Calculated properties

formula  space group  case  theory  remark  result
Al2SbAs  P-4m2  F on As's site, an ordered alloy, with the pure elements as reservoirs  r²SCAN+rVV10 with HSE06 band edges  not checked against measurements  formation energy for EF in the middle of the band gap -1.50 eV; defect charge state q (EF at midgap) 0.00 e
Al3InAs4  P-43m  N interstitial (N_i), an ordered alloy, with the pure elements as reservoirs  HSE06  a lower state may be missing; not checked against measurements  formation energy for EF in the middle of the band gap 2.14 eV; defect charge state q (EF at midgap) -1 e; charge-state +1 formation energy (EF at the VB maximum) 1.94 eV; charge-state 0 formation energy (EF at the VB maximum) 2.22 eV; charge-state -1 formation energy (EF at the VB maximum) 3.22 eV; charge-state -3 formation energy (EF at the VB maximum) 6.77 eV
AlInP2  P-4m2  Zn interstitial (Zn_i), with the pure elements as reservoirs  HSE06  a lower state may be missing; not checked against measurements  formation energy for EF in the middle of the band gap 1.87 eV; defect charge state q (EF at midgap) 2 e; charge-state +2 formation energy (EF at the VB maximum) -0.39 eV; charge-state +1 formation energy (EF at the VB maximum) 1.12 eV; charge-state 0 formation energy (EF at the VB maximum) 3.07 eV
AlGa3P4  P-43m  Zr atom occupying an Al lattice site (ZrAl), an ordered alloy, with the pure elements as reservoirs  HSE06  a hybrid suits this metal reservoir poorly; not checked against measurements  formation energy for EF in the middle of the band gap 1.11 eV; defect charge state q (EF at midgap) 1 e; charge-state +1 formation energy (EF at the VB maximum) -0.04 eV; charge-state 0 formation energy (EF at the VB maximum) 1.39 eV; charge-state -1 formation energy (EF at the VB maximum) 3.50 eV
Al7ScN8  Cm  K interstitial (K_i), an ordered alloy, with the pure elements as reservoirs  r²SCAN with HSE06 band edges  a lower state may be missing; not converged with the cell's size; not checked against measurements  formation energy for EF in the middle of the band gap 7.33 eV; defect charge state q (EF at midgap) 1 e
rhombohedral perovskite AlLaO3  -  Er atom occupying a La lattice site (ErLa), with the pure elements as reservoirs  r²SCAN with HSE06 band edges  the guest's 4f shell is frozen; not checked against measurements  formation energy for EF in the middle of the band gap 0.50 eV; defect charge state q (EF at midgap) 0.00 e
rhombohedral Bi2Se3  R-3m  interstitial Zn, with the pure elements as reservoirs  r²SCAN+rVV10 with HSE06 band edges  a lower state may be missing; not checked against measurements  formation energy for EF in the middle of the band gap -0.67 eV; defect charge state q (EF at midgap) 2 e
CdMg3Te4  P-43m  Pt interstitial (Pt_i), an ordered alloy, with the pure elements as reservoirs  rev-vdW-DF2 with HSE06 band edges  a lower state may be missing; not checked against measurements  formation energy for EF in the middle of the band gap 1.29 eV; defect charge state q (EF at midgap) 0.00 e
zinc-blende CdTe  F-43m  Na on Cd's site, with the pure elements as reservoirs  rev-vdW-DF2 with HSE06 band edges  not checked against measurements  formation energy for EF in the middle of the band gap 0.00 eV; defect charge state q (EF at midgap) -1 e
MgZnO2  Pmc21  interstitial Ag, an ordered alloy, with the pure elements as reservoirs  HSE06  a lower state may be missing; not checked against measurements  formation energy for EF in the middle of the band gap 3.47 eV; defect charge state q (EF at midgap) 1 e; charge-state +2 formation energy (EF at the VB maximum) 1.20 eV; charge-state +1 formation energy (EF at the VB maximum) 1.54 eV
Aurivillius-phase SrBi2Ta2O9  Cmc21  In on Bi's site, with the pure elements as reservoirs  rev-vdW-DF2 with HSE06 band edges  not checked against measurements  formation energy for EF in the middle of the band gap 0.21 eV; defect charge state q (EF at midgap) 0.00 e
rutile GeO2  P42/mnm  Sc on Ge's site, with the pure elements as reservoirs  r²SCAN with HSE06 band edges  not checked against measurements  formation energy for EF in the middle of the band gap -3.42 eV; defect charge state q (EF at midgap) -1 e
zincblende ZnTe  -  vanadium atom occupying a Zn lattice site, with the pure elements as reservoirs  rev-vdW-DF2 with HSE06 band edges  not checked against measurements  formation energy for EF in the middle of the band gap 1.67 eV; defect charge state q (EF at midgap) 0.00 e
BiSbTe3  P2/m  C atom occupying a Sb lattice site (CSb), an ordered alloy, with the pure elements as reservoirs  rev-vdW-DF2 with HSE06 band edges  an unsure finite-size correction; not checked against measurements  formation energy for EF in the middle of the band gap 4.33 eV; defect charge state q (EF at midgap) 0.00 e
zincblende ZnS  F-43m  Cd atom occupying a Zn lattice site (CdZn), with the pure elements as reservoirs  HSE06  not checked against measurements  formation energy for EF in the middle of the band gap 0.65 eV; defect charge state q (EF at midgap) 0.00 e; charge-state 0 formation energy (EF at the VB maximum) 0.65 eV
Al4Sb3As  P-43m  Mn atom occupying an Al lattice site (MnAl), an ordered alloy, with the pure elements as reservoirs  r²SCAN+rVV10 with HSE06 band edges  not checked against measurements  formation energy for EF in the middle of the band gap 0.74 eV; defect charge state q (EF at midgap) -1 e